DFT results

## Ba₂AuZn intermetallic in P4/mmm, tetragonal
r2SCAN results
ħω_p: 4.65 eV
square root of the mean-square Fermi velocity: 4.89 ×10⁵ m/s
electrical resistivity times electron MFP: 12.2 ×10⁻¹⁶ Ω m²
plasma frequency along the direction where it is lowest: 4.61 eV
ωp,max: 4.75 eV
resistivity × MFP along the best axis: 12.1 ×10⁻¹⁶ Ω m²

## Ca3Pd4Ga7 in C2/m
r2SCAN results
ħω_p: 3.96 eV
square root of the mean-square Fermi velocity: 5.72 ×10⁵ m/s
electrical resistivity times electron MFP: 19.0 ×10⁻¹⁶ Ω m²
plasma frequency along the direction where it is lowest: 3.00 eV
ωp,max: 4.96 eV
resistivity × MFP along the best axis: 12.4 ×10⁻¹⁶ Ω m²